Calculated properties

| Compound | Symmetry | Method | Result |
|---|---|---|---|
| K4Mn2SiAs4 | I-42m | r2SCAN+rVV10 | calculated smallest direct gap 1.35 eV |
| TmAuIn | P-62m | GGA-PBE | G 40 GPa; Young's modulus (Y) 104 GPa |
| BaMn(CO3)F2 | P63/m | r2SCAN+U | theoretical density 4.67 g cm⁻³; decomposition energy ΔE_d (compound minus competing phases) 7 meV atom⁻¹ |
| Cs2CuSb | Cmcm | HSEsol | volume 39.8 Å3/atom |